## Ba₂P₇Br (space group P2₁/m, No. 11), Ge_P (site 5 of 5), 1-in-28 replacement
PBEsol results
remark: doubtful
net spin moment of the cell: 0.333 μB
largest spin moment on one atom: 0.063 μB

## Cs2NaVI6 (space group P-3m1), neutral Ar interstitial, 30-atom cell
HSE06 results
net spin moment of the cell: 6 μB
largest spin moment on one atom: 2.051 μB

## ZnHgCdS₃ (space group P3m1, No. 156), neutral Fᵢ, supercell of 24 atoms
HSE06 results
remark: doubtful
net spin moment of the cell: 0.000 μB
largest spin moment on one atom: 0.000 μB

## zinc-blende BP (space group F-43m), Pt substituting for B, 1 in 27
TPSS results
remark: doubtful
net spin moment of the cell: 0.001 μB
largest spin moment on one atom: 0.000 μB

## L10 FeNi, Pb_Ni, 1-in-16 replacement
r2SCAN results
remark: doubtful
net spin moment of the cell: 55.21 μB

## L12 Pt₃Cr, Sn_Pt, 1-in-24 replacement
HSE03 results
remark: doubtful
net spin moment of the cell: 26.11 μB

## CaBiO3 (space group R3), Na substituting for Ca (site 2 of 2), 25% Na
r2SCAN+D3(BJ) results
net spin moment of the cell: 0.998 μB
largest spin moment on one atom: 0.170 μB

## GeSb₂Te₄ (space group R3m, No. 160), vanadium incorporated on the Ge sublattice, 1-in-4 replacement
LDA results
net spin moment of the cell: 2.999 μB
largest spin moment on one atom: 2.758 μB

## InHf₃N₂ (space group P6₃/mmc, No. 194), Fe_In, 1-in-6 replacement
HISS results
net spin moment of the cell: 2.301 μB
largest spin moment on one atom: 3.292 μB

## SrH4O2Cl2 (space group C2/c), S substituting for Cl, 1 in 8
rVV10 results
net spin moment of the cell: 1 μB
largest spin moment on one atom: 0.490 μB

## Sn₂BaO₃ (space group Pnna, No. 52), neutral V_Sn, supercell of 24 atoms
r2SCAN results
remark: doubtful
net spin moment of the cell: 0.333 μB
largest spin moment on one atom: 0.078 μB

## rhombohedral Cr₂Se₃, Co_Cr (site 2 of 3), 12.5% Co doping
HSEsol results
net spin moment of the cell: 21.05 μB
largest spin moment on one atom: 3.270 μB

## SnHf₄S₃Se₇ (space group P3m1, No. 156), In_Hf (site 2 of 4), 1-in-12 replacement
LDA results
remark: doubtful
net spin moment of the cell: 0.177 μB
largest spin moment on one atom: 0.040 μB

## InScN₂ (space group C2/c, No. 15), neutral Nᵢ, supercell of 32 atoms
r2SCAN+D3(BJ)-ATM results
net spin moment of the cell: 1 μB
largest spin moment on one atom: 0.195 μB

## Ruddlesden-Popper Ba2ZrO4 (space group I4/mmm), V substituting for Zr, 1 in 5
PBEsol+SOC results
net spin moment of the cell: 1 μB
largest spin moment on one atom: 0.896 μB
largest orbital moment on one atom, in size: 0.026 μB

## wurtzite MgTe (space group P6₃mc, No. 186), vanadium incorporated on the Mg sublattice, 1-in-18 replacement
PBEsol results
net spin moment of the cell: 3 μB
largest spin moment on one atom: 2.582 μB

## InCaCl₃ (space group Cmcm, No. 63), neutral Hᵢ, supercell of 30 atoms
BEEF-vdW results
net spin moment of the cell: 1 μB
largest spin moment on one atom: 0.256 μB

## TiO₂-II (space group Pbcn, No. 60), Cu_Ti, 1-in-8 replacement
mBEEF results
net spin moment of the cell: 1.002 μB
largest spin moment on one atom: 0.509 μB

## Al₃GaAs₄ (space group Cm, No. 8), neutral Al_As (site 1 of 8), supercell of 32 atoms
PBEsol results
remark: doubtful
net spin moment of the cell: 0.160 μB
largest spin moment on one atom: 0.022 μB

## SnHgCuAgTe₄ (space group I4̄, No. 82), neutral V_Sn, supercell of 32 atoms
HSEsol results
remark: doubtful
net spin moment of the cell: 2 μB

## In2Al4As5Sb (space group P3m1), Sn substituting for Al (site 2 of 4), 1 in 16
TASK results
remark: doubtful: the moment doesn't fit the electron count, so bands are partly filled on this k-mesh
net spin moment of the cell: 0.709 μB
largest spin moment on one atom: 0.132 μB

## Cd3Zn2Se3Te2 (space group P1), In substituting for Zn (next to 3 Se and 1 Te), 1 in 6
r2SCAN results
remark: doubtful: the moment doesn't fit the electron count, so bands are partly filled on this k-mesh
net spin moment of the cell: 0.833 μB
largest spin moment on one atom: 0.190 μB

## namansilite (MnNaSi₂O₆), neutral V_Mn, supercell of 40 atoms
optB88-vdW+U results
net spin moment of the cell: 9 μB
largest spin moment on one atom: 3.081 μB

## In3AlN4 (space group Pc), C substituting for N (site 4 of 4), 1 in 16
TASK results
net spin moment of the cell: 1 μB
largest spin moment on one atom: 0.314 μB